Zn4YGe2 (R-3m, rhombohedral) by r²SCAN → atomic volume 17.5 Å³ per atom